Computed values

Compound & Space group & Case & Theory & Remark & Result \\
\hline
monoclinic Cd5ZnSeS3Te2 & Cm & -3% equibiaxial strain in (010), other strain components zero & HSE06 & without LO-TO splitting & highest Γ-point phonon frequency 315 1/cm \\
monoclinic titanium gallium silicide (Ti4Ga3Si5) & Cm & - & r2SCAN & - & crystallographic density Dx 5.050 g/cm³; average nearest-neighbor distance 2.538 Å; unit cell dimension a 7.202 Å; b lattice parameter 7.283 Å; lattice parameter c 7.022 Å; angle β between the conventional lattice vectors a and c 104.9 degrees \\
VCr & Pm-3m & on the lattice of VMo & r2SCAN & - & density of electronic states g(E) within roughly 0.2 eV on either side of the Fermi level 1.292 states/eV per atom; mean Fermi speed 3.643 10⁵ m/s; largest local magnetic moment (spin contribution) 0.000 μ_B \\
SrCaOTe & P63mc & - & HISS & - & Debye temperature from elastic constants 240.1 K \\
tetragonal Ru-Ni-Al-Ga compound Ru4Ni2Al3Ga3 & I4/mmm & - & r2SCAN & - & cell volume per atom 12.9 A^3/atom \\
trigonal ordered Mg0.5Zn0.5S & P3m1 & pressure: 8 GPa & B3LYP & - & computed minimum vertical band gap 4.397 eV \\
cubic ordered Al0.75In0.25Sb & P-43m & - & r2SCAN & - & maximum phonon frequency at Γ (simulation cell) 324.4 1/cm; ΔE_mix vs. F-43m InSb and F-43m AlSb 7.249 meV per atom \\
Ru5NiAl6 & P4/mmm & - & r2SCAN & - & ρ(300 K) 10.6 micro-ohm cm \\
tetragonal lanthanum iridium antimonide (LaIrSb) & I4_1md & - & HISS & - & computed VBM–CBM gap 0.00 eV \\
trigonal indium aluminum gallium antimonide (In3Al2GaSb6) & P31m & +1.5% equibiaxial strain in (0001), other strain components zero & PBE0-1/3 & - & computed VBM–CBM gap 1.77 eV \\
orthorhombic iridium ruthenium oxide (IrRuO4) & Cmmm & m/n superlattice, m = 1, n = 1 & r2SCAN & - & λe-ph 0.203; electronic mean free path ℓ at 300 K 12.32 nm \\
orthorhombic Ni-In compound Ni5In & Cmmm & - & r2SCAN & - & cell volume per atom 11.9 A^3/atom \\
rhombohedral CdPb3SeTe3 & R3m & - & SevenNet-l3i5 (machine-learned potential) & without LO-TO splitting & highest Γ-point phonon frequency 131 1/cm \\
triclinic magnesium lead gallium oxide (MgPb3Ga4O10) & P1 & - & PBEsol & - & computed minimum vertical band gap 2.826 eV \\
RbCsCaH4 & I4mm & - & PBEsol & - & cell volume per atom 21.5 A^3/atom \\
PbMgSSe & P-4m2 & on the lattice of CdMgSSe & PBEsol & - & lowest optical-branch frequency at the BZ center (negative for an imaginary mode) -87.17 1/cm \\